Simulation summary

reaction Mo(Cp)* + O* → Mo(cyclo[CCHCHCHCH])* + OH* on Mo(111); rev-vdW-DF2; C-H distance in the transition state (breaking bond) 1.58 Å; H-O distance in the transition state (forming bond) 1.18 Å; magnitude of the transition state's imaginary frequency (rigid slab) 1274 cm-1; net Bader charge on the adsorbate in the transition state -1.08 e; zero-point correction to the forward barrier -0.15 eV
cyclo[CCCH$_2$CHCCHCH$_2$CH]* + O* → cyclo[CCCH$_2$CHCCCH$_2$CH]* + OH* on Ir(111); rev-vdW-DF2 (remark: a much lower path may exist); C-H distance in the transition state (breaking bond) 1.33 Å; H-O distance in the transition state (forming bond) 1.33 Å; magnitude of the transition state's imaginary frequency (rigid slab) 1459 cm-1; net Bader charge on the adsorbate in the transition state -1.09 e; zero-point correction to the forward barrier -0.16 eV
reaction CH$_2$C(C)CH$_2$* + O* → CH$_2$C(C)CH* + OH* on the Ru(0001) surface; rev-vdW-DF2; C-H distance in the transition state (breaking bond) 1.49 Å; H-O distance in the transition state (forming bond) 1.17 Å; magnitude of the transition state's imaginary frequency (rigid slab) 1323 cm-1; net Bader charge on the adsorbate in the transition state -1.38 e; zero-point correction to the forward barrier -0.16 eV
cyclo[CCCH$_2$CH$_2$CCHCHCH$_2$]* + O* → cyclo[CCCH$_2$CHCCHCHCH$_2$]* + OH* on Rh(211); rev-vdW-DF2; C-H distance in the transition state (breaking bond) 1.48 Å; H-O distance in the transition state (forming bond) 1.22 Å; magnitude of the transition state's imaginary frequency (rigid slab) 1602 cm-1; net Bader charge on the adsorbate in the transition state -1.12 e; zero-point correction to the forward barrier -0.16 eV
bond scission of adsorbed CH$_3$NHCH$_2$C that gives CH$_3$NHCHC* and H* on nickel (111); rev-vdW-DF2; C-H distance in the transition state (breaking bond) 1.47 Å; magnitude of the transition state's imaginary frequency (rigid slab) 925 cm-1; net Bader charge on the adsorbate in the transition state -0.43 e; zero-point correction to the forward barrier -0.16 eV
the reaction CH3CH2CH2* → CH3CHCH2* + H* on Ni/Si-terminated NiSi(111); rev-vdW-DF2 (remark: the barrier may be too low, as DFT didn't follow the whole path); C-H distance in the transition state (breaking bond) 1.98 Å; magnitude of the transition state's imaginary frequency (rigid slab) 364 cm-1; net Bader charge on the adsorbate in the transition state -0.77 e; zero-point correction to the forward barrier -0.18 eV